Formula	Space group	Case	Functional	Remark	Result
Si(110), with one H on each top Si atom	-	etch step (*Si)(*SiH)2SiH + F2(g) → (*Si)(*SiH)SiHF + *SiHF (F2 breaking the Si-Si chain bond), 1.25 nm² cell	r²SCAN+rVV10	the molecule's second half may instead land elsewhere or escape	zero-point correction to the reaction energy (from the separated reactants to the product) 0.10 eV
Ag (elemental silver)	No. 225	freestanding 0.71 nm (111) film, 3-atomic-layer slab, ordered Cl adsorption on the top side at a coverage of 6.9 × 10¹⁴ atoms/cm², conduction along [10$\bar{1}$] at 300 K	DFT-r2SCAN	not checked against measurements; the adsorbed atoms are so close that they probably repel and overlap	ballistic conductance per width (Fermi level shifted by -0.2 eV) 6.06 G₀/nm; ballistic conductance per width (Fermi level shifted by -0.1 eV) 6.11 G₀/nm; ballistic conductance per width (Fermi level shifted by +0.1 eV) 5.40 G₀/nm; ballistic conductance per width (Fermi level shifted by +0.2 eV) 5.49 G₀/nm